First-principles data

When NbNi₂Zn (space group Pmmn, no. 59) is calculated with r2SCAN, the site moments (Nb) is 0.10 μB and the site moments (Ni) is 0.31 μB.

We ran r2SCAN on FeRh₉Pt₂ (space group P4/mmm, no. 123) and found that its site moments (Fe) is 3.39 μB.

When KGaUCl₆ (space group P-31c, no. 163) is calculated with r2SCAN+U, the site moments (U) is 1.89 μB.

When AgUF₆ (space group R-3, no. 148) is calculated with r2SCAN+U, the site moments (U) is 0.89 μB.

We ran r2SCAN on Ba₂UBe₂As₄ (space group C2/m, no. 12) and found that its site moments (U) is 2.02 μB.

When MnNiPdAl (space group F-43m, no. 216) is calculated with r2SCAN, the site moments (Mn) is 3.87 μB, the site moments (Ni) is 0.51 μB, the site moments (Pd) is 0.21 μB and the site moments (Al) is -0.04 μB.

When V₃CrCo₁₂ (space group P4/mmm, no. 123) is calculated with r2SCAN, the site moments (Cr) is -2.65 μB.

We ran r2SCAN on WFeCo₂ (space group P4/mmm, no. 123) and found that its site moments (W) is -0.40 μB, its site moments (Fe) is 2.20 μB and its site moments (Co) is 0.24 μB.

When Fe₅Cr(PO₄)₆ (space group R3, no. 146) is calculated with r2SCAN+U, the site moments (Cr) is -2.35 μB.

We ran r2SCAN on MnAgAu₂ (space group P4/mmm, no. 123) and found that its site moments (Mn) is 4.19 μB and its site moments (Au) is 0.06 μB.

We ran r2SCAN+U on Fr2TlCeF6 (space group Fm-3m) and found that its site moments (Ce) is 0.93 μB.

We ran r2SCAN on CoNiPd (space group I4mm) and found that its site moments (Co) is 2.11 μB, its site moments (Ni) is 0.84 μB and its site moments (Pd) is 0.29 μB.